{"compound": "CaPd4O8", "space_group": "#166", "method": "MACE-MPA-0 (machine-learned potential)", "remark": "without LO-TO splitting", "highest zone-center phonon frequency [cm⁻¹]": 488}
{"compound": "Ta2Au", "space_group": "#12", "method": "HISS", "density of states within about 0.2 eV of the Fermi level [states/eV per atom]": 0.527}
{"compound": "Cu5Zn2Al", "space_group": "#139", "method": "DFT (LDA)", "formation energy [eV per atom]": -0.2}
{"compound": "SrMgAg5", "space_group": "#119", "system": "under biaxial strain of +1% in the (001) plane", "method": "DFT-HSE06", "calculated band gap [eV]": 0.0}
{"compound": "LiSmCu2P2", "space_group": "#164", "method": "BEEF-vdW", "net magnetic moment [μB per atom]": 0.9}
{"compound": "C8H5NiS5", "space_group": "#4", "method": "HSE06+D3(BJ)", "net magnetic moment [μB per atom]": 0.1}
{"compound": "Ag3InAl2Se6", "space_group": "I-4", "system": "at 2 GPa", "method": "B3PW91", "calculated band gap [eV]": 2.1}
{"compound": "MgCr2Pd9", "space_group": "#139", "method": "WC", "remark": "not the ground state", "density of states within about 0.4 eV of the Fermi level [states/eV per atom]": 1.207, "spin polarisation near the Fermi level [%]": 35.51, "largest spin moment on one atom [μB]": 2.881}